{"formula": "CaF2", "sg": "Fm-3m", "case": "In migration by the interstitial mechanism, path: the lowest for long-range travel, charge +1", "xc": "HSE06 hybrid DFT", "remark": "depends on the cell's size; not checked against measurements", "migration energy ΔE_m [eV]": 1.71}
{"formula": "N3 Nb4", "sg": "I4/mmm", "case": "Pd diffusion by exchange with a vacancy, on Nb's site, paired with a vacancy of Nb", "xc": "PBEsol on r2SCAN geometries", "remark": "not checked against measurements; activation energies built on it missed their lab check", "activation energy for migration within the (001) plane [eV]": 3.42, "E_m (3D), upper bound [eV]": 3.90, "highest saddle-point energy for solute jumps, relative to the most stable solute–vacancy pair [eV]": 1.62}
{"formula": "sinoite (Si₂N₂O)", "case": "Cl diffusing interstitially, path: the lowest for long-range travel along one line, charge +1", "xc": "r2SCAN meta-GGA", "remark": "not checked against measurements", "migration energy ΔE_m [eV]": 0.76, "activation volume for migration (positive when the barrier increases with pressure) [Å^3]": -0.7, "strain derivative of the migration barrier for biaxial strain in the (001) plane (tensile positive) [meV/%]": -43, "slope of the hopping barrier versus tensile strain for uniaxial loading along [100] [meV/%]": 3}
{"formula": "B2 Nb1", "sg": "P6/mmm", "case": "Li diffusion by exchange with a vacancy, on Nb's site, paired with a vacancy of Nb", "xc": "optB86b-vdW on r2SCAN geometries", "remark": "not checked against measurements; activation energies built on it missed their lab check", "activation energy for migration within the (001) plane [eV]": 5.83, "E_m (3D), upper bound [eV]": 8.54, "highest saddle-point energy for solute jumps, relative to the most stable solute–vacancy pair [eV]": 1.95}
{"formula": "diffusion of the pair of substitutional W and a vacancy on Al sites along the (211) twin boundary in θ-CuAl2", "xc": "r2SCAN meta-GGA", "remark": "not checked against measurements; a lower path may exist", "activation energy for migration along [011̄] [eV]": 1.60, "E_a for in-plane migration perpendicular to [011̄] [eV]": 1.60, "minimum migration barrier over directions, relative to the bulk value [eV]": 0.29, "migration barrier in the easiest direction minus the bulk's, plus the segregation energy [eV]": -0.62}
{"formula": "Ni2 Si1", "sg": "Pnma", "case": "K diffusion by exchange with a vacancy, on Ni's site, paired with a vacancy of Ni, axes b < a < c", "xc": "PBEsol on r2SCAN geometries", "remark": "not checked against measurements; an upper bound; activation energies built on it missed their lab check", "E_m along [010] [eV]": 1.85, "E_m (3D), upper bound [eV]": 1.92, "highest saddle-point energy for solute jumps, relative to the most stable solute–vacancy pair [eV]": 1.92}
{"formula": "Ir1 O2", "sg": "P4₂/mnm", "case": "Co diffusing interstitially", "xc": "HSE06 on r2SCAN geometries", "remark": "not checked against measurements; a hybrid on so coarse a k-mesh is unreliable in a metal", "E_m along [001] [eV]": -0.05}
{"formula": "diffusion of the pair of substitutional Ti and a vacancy on Si sites along the (112)[1-10] symmetric tilt grain boundary in C11b MoSi2", "xc": "RPBE", "remark": "not checked against measurements", "activation energy for migration along [11̄0] [eV]": 2.37, "activation energy for migration along [111̄] [eV]": 3.89, "minimum migration barrier over directions, relative to the bulk value [eV]": 1.32, "migration barrier in the easiest direction minus the bulk's, plus the segregation energy [eV]": -0.69}
{"formula": "diffusion of the pair of substitutional O and a vacancy on N sites along the (0001) twin boundary in WC-type TaN", "xc": "r2SCAN meta-GGA", "remark": "not checked against measurements", "activation energy for migration along [112̄0] [eV]": 3.79, "activation energy for migration along [1̄100] [eV]": 3.79, "minimum migration barrier over directions, relative to the bulk value [eV]": -0.28, "migration barrier in the easiest direction minus the bulk's, plus the segregation energy [eV]": -2.06}
{"formula": "NbN", "sg": "P-6m2", "case": "Zn migration by the vacancy mechanism, on Nb's site, paired with a vacancy of Nb", "xc": "optB86b-vdW on r2SCAN geometries", "remark": "not checked against measurements; activation energies built on it missed their lab check", "activation energy for migration within the (001) plane [eV]": 2.47, "E_m (3D), upper bound [eV]": 3.60, "highest saddle-point energy for solute jumps, relative to the most stable solute–vacancy pair [eV]": 0.83}
{"formula": "B2 Ti1", "sg": "P6/mmm", "case": "Li diffusion by exchange with a vacancy, on Ti's site, paired with a vacancy of Ti", "xc": "RPBE on r2SCAN geometries", "remark": "not checked against measurements; activation energies built on it missed their lab check", "activation energy for migration within the (001) plane [eV]": 4.76, "E_m (3D), upper bound [eV]": 8.17, "highest saddle-point energy for solute jumps, relative to the most stable solute–vacancy pair [eV]": 1.59}
{"formula": "N1 Ta2", "sg": "P3̄1m", "case": "Be diffusion by exchange with a vacancy, on Ta's site, paired with a vacancy of Ta", "xc": "RPBE on r2SCAN geometries", "remark": "not checked against measurements; activation energies built on it missed their lab check", "activation energy for migration within the (001) plane [eV]": 2.98, "E_m (3D), upper bound [eV]": 3.34, "highest saddle-point energy for solute jumps, relative to the most stable solute–vacancy pair [eV]": 2.98}
{"formula": "diffusion of the Si vacancy along the coincidence interface of B20 CoSi(001) with bcc Ta(110)", "case": "matched at 6:15 surface cells, rotated by 1°, Ta strained by 2.7% and -3.2%", "xc": "r2SCAN meta-GGA", "remark": "this method missed its lab check; an idealized interface; the host has moments that may be an artifact; not relaxed in its magnetic state; r2SCAN probably overstates its magnetism; the interface was relaxed in a higher electronic state", "activation energy for migration along [100] [eV]": 1.94, "activation energy for migration along [010] [eV]": 2.03, "minimum migration barrier over directions, relative to the bulk value [eV]": 0.86, "migration barrier in the easiest direction minus the bulk's, plus the segregation energy [eV]": -0.48}
{"formula": "C1 Mo2", "sg": "Pbcn", "case": "Mg diffusion by exchange with a vacancy, on Mo's site, paired with a vacancy of Mo, axes a < c < b", "xc": "r2SCAN meta-GGA", "remark": "not checked against measurements; activation energies built on it missed their lab check", "activation energy for migration within the (010) plane [eV]": 2.79, "E_m (3D), upper bound [eV]": 2.95, "highest saddle-point energy for solute jumps, relative to the most stable solute–vacancy pair [eV]": 1.04}
{"formula": "Mo3Al", "sg": "Pm-3n", "case": "Re migration by the vacancy mechanism, on Mo's site, paired with a vacancy of Mo", "xc": "RPBE on r2SCAN geometries", "remark": "not checked against measurements; an upper bound; activation energies built on it missed their lab check", "E_m along [100] [eV]": 3.29, "E_m (3D), upper bound [eV]": 3.57, "highest saddle-point energy for solute jumps, relative to the most stable solute–vacancy pair [eV]": 2.13}
{"formula": "diffusion of the pair of substitutional Ti and a vacancy on Al sites along the Σ5 (310)[001] symmetric tilt grain boundary in L12 Al3Sc", "xc": "RPBE", "remark": "not checked against measurements", "activation energy for migration along [001] [eV]": 1.68, "activation energy for migration along [13̄0] [eV]": 3.05}
{"formula": "N1 V2", "sg": "P3̄1m", "case": "Fe diffusing interstitially", "xc": "RPBE on r2SCAN geometries", "remark": "not checked against measurements", "activation energy for migration within the (001) plane [eV]": 1.67, "3D migration barrier [eV]": 2.02, "solution energy at the highest saddle point, relative to bulk Fe [eV]": 5.02}
{"formula": "Ni1 Si2", "sg": "Fm3̄m", "case": "Ca diffusion by exchange with a vacancy, on Si's site, paired with a vacancy of Si", "xc": "RPBE on r2SCAN geometries", "remark": "not checked against measurements; activation energies built on it missed their lab check", "3D migration barrier [eV]": 1.81, "highest saddle-point energy for solute jumps, relative to the most stable solute–vacancy pair [eV]": 1.81}
{"formula": "diffusion of the pair of substitutional Al and a vacancy on Ti sites in bulk C54 TiSi2", "xc": "RPBE", "remark": "not checked against measurements", "activation barrier for migration [eV]": 3.77}
{"formula": "diffusion of the pair of substitutional Cu and a vacancy on Ti sites along the Σ11 (113)[1-10] symmetric tilt grain boundary in rock-salt TiN", "xc": "RPBE", "remark": "not checked against measurements", "activation energy for migration along [11̄0] [eV]": 1.81, "activation energy for migration along [332̄] [eV]": 2.21, "minimum migration barrier over directions, relative to the bulk value [eV]": -0.81, "migration barrier in the easiest direction minus the bulk's, plus the segregation energy [eV]": -2.80}
{"formula": "C2 Si1 Ti3", "sg": "P6₃/mmc", "case": "Sn diffusing interstitially", "xc": "r2SCAN meta-GGA", "remark": "not checked against measurements", "activation energy for migration within the (001) plane [eV]": 1.38, "solution energy at the highest saddle point, relative to bulk Sn [eV]": 2.88}
{"formula": "N1 Nb2", "sg": "P3̄1m", "case": "Cd diffusion by exchange with a vacancy, on Nb's site, paired with a vacancy of Nb", "xc": "r2SCAN meta-GGA", "remark": "not checked against measurements; activation energies built on it missed their lab check", "activation energy for migration within the (001) plane [eV]": 3.40, "E_m (3D), upper bound [eV]": 3.84, "highest saddle-point energy for solute jumps, relative to the most stable solute–vacancy pair [eV]": 0.93}
{"formula": "diffusion of the interstitial O along the coincidence interface of tetragonal MoSi2(110) with Ti-terminated TiN(111)", "case": "matched at 4:9 surface cells, rotated by 0.1°, TiN strained by 0.9% and 0.6%", "xc": "r2SCAN meta-GGA", "remark": "this method missed its lab check; an idealized interface", "activation energy for migration along [1̄11] [eV]": 1.72, "E_a for in-plane migration perpendicular to [1̄11] [eV]": 1.72, "minimum migration barrier over directions, relative to the bulk value [eV]": 0.86, "migration barrier in the easiest direction minus the bulk's, plus the segregation energy [eV]": -3.01}
{"formula": "C1 Ta1", "sg": "Fm3̄m", "case": "Rh diffusion by exchange with a vacancy, on Ta's site, paired with a vacancy of Ta", "xc": "r2SCAN meta-GGA", "remark": "not checked against measurements; activation energies built on it missed their lab check", "3D migration barrier [eV]": 4.63, "highest saddle-point energy for solute jumps, relative to the most stable solute–vacancy pair [eV]": 2.23}
{"formula": "diffusion of the B interstitial or interstitialcy in bulk diamond-cubic Si", "case": "charge +1", "xc": "r2SCAN meta-GGA", "remark": "not checked against measurements; no finite-size charge correction", "activation barrier for migration [eV]": 0.74}
{"formula": "Al3 Ni2", "sg": "P3̄m1", "case": "Be diffusion by exchange with a vacancy, on Ni's site, paired with a vacancy of Ni", "xc": "optB86b-vdW on r2SCAN geometries", "remark": "not checked against measurements; the whole cell distorts, so it may depend on the cell's size; an upper bound; activation energies built on it missed their lab check", "activation energy for migration within the (001) plane [eV]": 2.42, "E_m (3D), upper bound [eV]": 2.58, "highest saddle-point energy for solute jumps, relative to the most stable solute–vacancy pair [eV]": 2.08}
{"formula": "diffusion of the pair of substitutional Ag and a vacancy on Al sites along the coincidence interface of Al3Sc(111) with O-terminated α-quartz SiO2(0001)", "case": "matched at 3:4 surface cells, rotated by 30°, SiO2 strained by 1.7% and 1.7%", "xc": "DFT (PBEsol)", "remark": "the same calculation in r2SCAN missed its lab check; an idealized interface; a lower structure may exist", "activation energy for migration along [101̄] [eV]": 1.75, "activation energy for migration along [1̄21̄] [eV]": 1.75, "minimum migration barrier over directions, relative to the bulk value [eV]": 0.61, "migration barrier in the easiest direction minus the bulk's, plus the segregation energy [eV]": -0.94}
{"formula": "Al1 Rh1", "sg": "Pm3̄m", "case": "Re diffusion by exchange with a vacancy, on Al's site, paired with a vacancy of Al", "xc": "PBEsol on r2SCAN geometries", "remark": "not checked against measurements; activation energies built on it missed their lab check", "3D migration barrier [eV]": 3.43, "highest saddle-point energy for solute jumps, relative to the most stable solute–vacancy pair [eV]": 3.43}
{"formula": "diffusion of the interstitial B along the coincidence interface of tetragonal MoSi2(110) with Si-terminated 3C-SiC(111)", "case": "matched at 4:9 surface cells, rotated by 0.1°, SiC strained by -2% and -2.3%", "xc": "RPBE", "remark": "the same calculation in r2SCAN missed its lab check; an idealized interface", "activation energy for migration along [1̄11] [eV]": 1.65, "E_a for in-plane migration perpendicular to [1̄11] [eV]": 1.81, "minimum migration barrier over directions, relative to the bulk value [eV]": -0.15, "migration barrier in the easiest direction minus the bulk's, plus the segregation energy [eV]": -1.55}
{"formula": "Al1 N1 Ti2", "sg": "P6₃/mmc", "case": "Re diffusion by exchange with a vacancy, on Al's site, paired with a vacancy of Al", "xc": "optB86b-vdW on r2SCAN geometries", "remark": "not checked against measurements; activation energies built on it missed their lab check", "activation energy for migration within the (001) plane [eV]": 1.03, "highest saddle-point energy for solute jumps, relative to the most stable solute–vacancy pair [eV]": 1.03}
{"formula": "C1 Zr1", "sg": "Fm3̄m", "case": "Na diffusing interstitially", "xc": "optB86b-vdW on r2SCAN geometries", "remark": "not checked against measurements", "3D migration barrier [eV]": 1.31, "solution energy at the highest saddle point, relative to bulk Na [eV]": 9.01}
{"formula": "Si2 Zr1", "sg": "Cmcm", "case": "Mg diffusing interstitially, axes c < a < b", "xc": "PBEsol on r2SCAN geometries", "remark": "not checked against measurements", "activation energy for migration within the (010) plane [eV]": 1.12, "3D migration barrier [eV]": 1.67, "solution energy at the highest saddle point, relative to bulk Mg [eV]": 4.57}